DFT results

chalcopyrite BeGeN2, temperature: 300 by Boltzmann equation in r2SCAN => avg. lattice thermal conductivity (LTC) at 300 K with the r2SCAN meta-GGA 79.0 W m⁻¹ K⁻¹, minimum over directions of the lattice thermal conductivity κl at 300 K from r2SCAN Boltzmann transport 74.29 W m⁻¹ K⁻¹, lattice thermal conductivity anisotropy ratio κ_max/κ_min at 300 K (BTE, r2SCAN) 1.19, mean phonon Γ/ω at 300 K (r2SCAN BTE) 0.20 %, relative coherence contribution to the lattice thermal conductivity at 300 K (BTE, r2SCAN) 0.00 %
stannite-type CuZn2GaS4, temperature: 300 by Boltzmann equation in r2SCAN => avg. lattice thermal conductivity (LTC) at 300 K with the r2SCAN meta-GGA 16.1 W m⁻¹ K⁻¹, minimum over directions of the lattice thermal conductivity κl at 300 K from r2SCAN Boltzmann transport 15.79 W m⁻¹ K⁻¹, lattice thermal conductivity anisotropy ratio κ_max/κ_min at 300 K (BTE, r2SCAN) 1.05, mean phonon Γ/ω at 300 K (r2SCAN BTE) 2.29 %, relative coherence contribution to the lattice thermal conductivity at 300 K (BTE, r2SCAN) 1.47 %
LiLaPt2O4 (space group P42/mmc), temperature: 300 by Boltzmann equation in r2SCAN => avg. lattice thermal conductivity (LTC) at 300 K with the r2SCAN meta-GGA 9.5 W m⁻¹ K⁻¹, minimum over directions of the lattice thermal conductivity κl at 300 K from r2SCAN Boltzmann transport 6.17 W m⁻¹ K⁻¹, lattice thermal conductivity anisotropy ratio κ_max/κ_min at 300 K (BTE, r2SCAN) 2.60, mean phonon Γ/ω at 300 K (r2SCAN BTE) 1.84 %, relative coherence contribution to the lattice thermal conductivity at 300 K (BTE, r2SCAN) 3.28 %
LaCu2BS4 (space group P3121), temperature: 300 by Boltzmann equation in r2SCAN => avg. lattice thermal conductivity (LTC) at 300 K with the r2SCAN meta-GGA 3.58 W m⁻¹ K⁻¹, minimum over directions of the lattice thermal conductivity κl at 300 K from r2SCAN Boltzmann transport 3.30 W m⁻¹ K⁻¹, lattice thermal conductivity anisotropy ratio κ_max/κ_min at 300 K (BTE, r2SCAN) 1.13, r2SCAN average phonon linewidth-to-frequency ratio at 300 K 2.7 %, relative coherence contribution to the lattice thermal conductivity at 300 K (BTE, r2SCAN) 6.62 %